{"compound": "two-atom system of uncharged Lu and Ta in free space", "system": "lowest electronic state found, spin-unrestricted", "method": "scalar-relativistic r2SCAN", "net unpaired electron count at an internuclear distance of 0.5 Å": 0.00, "net unpaired electron count at an internuclear distance of 0.7 Å": 0.00, "net unpaired electron count at an internuclear distance of 0.8 Å": 2, "net unpaired electron count at an internuclear distance of 0.9 Å": 2, "net unpaired electron count at an internuclear distance of 1 Å": 2, "net unpaired electron count at an internuclear distance of 1.1 Å": 2}
{"compound": "AlAs", "space_group": "F-43m", "system": "Fe on Al's site at the Al core of the 90° Shockley partial, Burgers vector 1/6⟨112⟩, line along ⟨110⟩, glide plane (111), core structure: glide set, with the double-period reconstruction, one defect per 16.1 Å of line", "method": "HSE06 on r2SCAN geometries", "remark": "not checked against measurements", "equilibrium charge state q at the dislocation core for EF = E_VBM + Eg/2 [e]": 1, "equilibrium charge state q in the bulk for EF = E_VBM + Eg/2 [e]": -1, "bulk defect level (0/-1) above Ev [eV]": 0.82}
{"compound": "(-111) facet of monoclinic ZrO2, bare before replacement of O by 2 F at 0.8 nm⁻²", "system": "recoil ejection of F from the surface, kick along the outward normal to the F atom, which has 2 F-Zr bonds to the surface and lies 0.18 Å below the highest atom, 1.33 nm² cell at 0 K, one trajectory after a recoil of 8.194 eV", "method": "r2SCAN molecular dynamics", "remark": "the fragment may still share charge with the slab where its flight was stopped", "height of the F atom above its initial position at 6.01 fs [Å]": 0.54, "height of the F atom above its initial position at 12.57 fs [Å]": 1.07, "height of the F atom above its initial position at 18.66 fs [Å]": 1.52, "height of the F atom above its initial position at 26.87 fs [Å]": 2.05, "height of the F atom above its initial position at 36.12 fs [Å]": 2.58, "height of the F atom above its initial position at 44.61 fs [Å]": 3.02}
{"compound": "hydroxylated α-Al2O3(0001) slab carrying 15.3 bridging OH groups per square nanometre", "system": "reaction O-H* + NbF5 → O-NbF4* + HF (first ligand exchange), 1.37 nm² cell", "method": "transition-state theory on rev-vdW-DF2//r2SCAN+rVV10", "remark": "r2SCAN+rVV10 missed its lab check on barriers; other bonds change too", "log10 surface reaction rate constant (s⁻¹, from the adsorbed state, 100 °C)": 2.3, "log10 surface reaction rate constant (s⁻¹, from the adsorbed state, 200 °C)": 4.3, "log10 surface reaction rate constant (s⁻¹, from the adsorbed state, 300 °C)": 5.6, "log10 surface reaction rate constant (s⁻¹, from the adsorbed state, 400 °C)": 6.5}
{"compound": "layered hexagonal phase of Zn0.67Mg0.33O with aluminum on 8.33% of the cation sites and a compensating cation-vacancy concentration of 4.17% of those sites, constrained to stay flat", "system": "stress-free, one quasi-random Zn26Mg16Al4O48 cell", "method": "r2SCAN+rVV10", "volume per cation site [Å^3]": 21.71, "c/a lattice parameter ratio": 1.264}
{"compound": "(Ba, Nb) co-doped monoclinic Hf0.5Zr0.5O2 (P21/c) with 6.25% Ba and 12.5% Nb on the cation sites", "system": "stress-free, one quasi-random Hf13Zr13Nb4Ba2O64 cell", "method": "r²SCAN", "remark": "the monoclinic phase is strongly distorted", "mean static dielectric constant at fixed strain": 22.6, "smallest principal static relative permittivity, strain-clamped": 17.5, "intermediate principal static κ at fixed strain": 23.4, "highest principal static k value at fixed strain": 27.0}
{"compound": "Ru_5 on the (101) surface of α-cristobalite SiO2 bearing 4.9 Cl atoms per nm²", "system": "lowest form found, unreacted with the surface", "method": "r2SCAN+rVV10", "remark": "this method missed its lab check; rests on an intact structure that is metastable against reacting with the surface; the heaped form may be barely stable, or a saddle", "energy per atom relative to the bulk metal [eV]": 3.43, "binding energy per atom relative to free atoms (positive = bound) [eV]": 3.24, "binding energy relative to separate adsorbed clusters of 3 and 2 atoms (positive if bound) [eV]": 4.96}
{"compound": "β-silicon nitride", "system": "interstitial Ta, net spin 0 μB at charge -1 and 1 μB at charge -2, in a metastable form at charge -1", "method": "HISS", "remark": "one charge is never the lowest (negative U); a lower electronic state was found; the same atoms are lower as another defect; such values missed their lab check", "full width at half maximum of the emission band at 0 K for electron capture at charge -1 [eV]": 0.49, "spectral width of the emission at T = 0 K (h⁺ capture, initial q = -2) [eV]": 0.50}
{"compound": "SiF3N(CH3)2(ads) → SiF2N(CH3)2(ads) + F(ads) on clean Si-terminated ZrSi2(021), axes c < a < b", "method": "RPBE//rev-vdW-DF2", "remark": "not checked against measurements", "reaction energy relative to isolated adsorbed species, without coadsorbate interactions [eV]": -0.38}
{"compound": "silicon", "system": "Ni–Ga complex (Ni_i–Ga_Si), charge 0, spin 1/2, about Cs symmetry, nucleus: Si with 4 Si at 2.34 to 2.36 Å, 4.51 Å from the atom with the most spin, mean of 2 alike", "method": "HSE06", "remark": "the isotropic part lacks core polarization", "smallest-magnitude principal value of the ²⁹Si hyperfine tensor [MHz]": -12.7, "median-magnitude eigenvalue of A(²⁹Si) [MHz]": -13.1, "²⁹Si A-tensor eigenvalue of greatest magnitude [MHz]": -22.2}
{"compound": "wurtzite AlN", "space_group": "P63mc", "system": "Hf on Al's site next to O on N's site, charge -2, atom: O with 3 Al at 1.78 to 1.99 Å, 1 Hf at 2.09 Å and 1 N at 2.31 Å, part of the defect", "method": "r²SCAN", "ground-state Bader charge of O [e]": -1.68}
{"compound": "bare hexagonal La2O3(0001)", "system": "F atom (bonded to 3 La of the surface; F-surface La 2.45 to 2.60 Å; one of 2 alike) of reacted NF3 (split into NO (with O from the slab, on La and O) and 3 × F (on La)), coverage 0.83 per nm²", "method": "r2SCAN on r2SCAN+rVV10 geometries", "remark": "other products may be lower; a little less sure, as it converged slowly", "F Bader charge (core-hole state, incl. hole charge) [e]": -0.03, "adsorbate Bader electron gain in the core-hole state (overstates charge transfer)": 0.23}